First-principles data

## ferroelectric orthorhombic hafnium oxide, pair made of Hf-site Zr and Hf-site Ta, charge 0, spin 1/2, about C1 symmetry, nucleus: O with 3 Hf at 2.03 to 2.14 Å, 3.47 Å from the atom with the most spin
r2SCAN on HSE06 geometries results
remark: the electron may be partly the host's own
¹⁷O quadrupole coupling constant: 1.70 MHz
spin density integrated over the atom's Voronoi cell: 0.011 electrons

## sapphire (alumina), pair made of Al-site Y and Al-site Si, charge 0, spin 1/2, about C3 symmetry, nucleus: O with 1 Si at 1.71 Å and 3 Al at 1.90 to 2.11 Å, 1.71 Å from the atom with the most spin, mean of 3 alike
DD-PBE0 on HSE06 geometries results
remark: this charge is never the stable one; the sign means little, as η is near 1
¹⁷O quadrupole coupling constant: -3.35 MHz